Formula  Symmetry  System  Theory  Result
manganese copper carbide Mn₂CuC  No. 166  -  mBEEF  average DOS within approximately ±0.2 eV of the Fermi level 0.394 states/eV per atom; mean Fermi velocity ⟨vF⟩ 3.365 10⁵ m/s; spin polarisation near the Fermi level -60.83 %; maximum site-projected spin moment 2.919 Bohr magnetons
Hf3InP  Cmcm  +2.4% uniaxial strain along [010]  HISS  average DOS within approximately ±0.2 eV of the Fermi level 0.522 states/eV per atom
Ce-Ir-Al-Ga compound CeIrAl₄Ga₂  No. 123  shear strain of +6.75% between the [110] and [001] directions  DFT (r2SCAN)  average DOS within approximately ±0.2 eV of the Fermi level 0.720 states/eV per atom; ΔE vs. the undeformed cell 17.96 meV atom⁻¹; stress in shear 4.646 GPa
Ba₂Ag₃Se₂Te₂  No. 139  -  DFT (r2SCAN)  average DOS within approximately ±0.2 eV of the Fermi level 0.126 states/eV per atom
Ti-Ir-Al compound Ti₂IrAl₅  No. 12  -  DFT (r2SCAN)  average DOS within approximately ±0.2 eV of the Fermi level 0.478 states/eV per atom
Ti3S4Te2  C2/m  -  optB86b-vdW  average DOS within approximately ±0.2 eV of the Fermi level 0.308 states/eV per atom
Ta-Co-Ir-Ni compound TaCoIrNi  No. 47  -  PBEsol+SOC  average DOS within approximately ±0.2 eV of the Fermi level 0.637 states/eV per atom; maximum site-projected spin moment 0.524 Bohr magnetons; maximum absolute site-resolved orbital moment m_orb 0.042 Bohr magnetons
Sc-Ir compound Sc₄Ir₃  No. 166  ε = +1% along [112̄0], all other strain components zero  r²SCAN+D3(BJ)-ATM  average DOS within approximately ±0.2 eV of the Fermi level 0.590 states/eV per atom
CdSbP  No. 160  -  DFT (PBEsol)  average DOS within approximately ±0.2 eV of the Fermi level 0.364 states/eV per atom; mean Fermi velocity ⟨vF⟩ 8.615 10⁵ m/s
vanadium palladium silicide V₂PdSi₂  No. 127  (001) plane strained biaxially by -1.5%  DFT (PBEsol)  average DOS within approximately ±0.2 eV of the Fermi level 0.830 states/eV per atom; ΔE vs. the undeformed cell 5.408 meV atom⁻¹; average in-plane stress (σxx + σyy)/2 (tensile > 0) -4.243 GPa
Pd-Cu-Sn compound Pd₄Cu₃Sn₂  No. 12  -  OFR2  average DOS within approximately ±0.2 eV of the Fermi level 0.285 states/eV per atom
Hg4AgAl3  P4/mmm  -  optB86b-vdW  average DOS within approximately ±0.2 eV of the Fermi level 0.366 states/eV per atom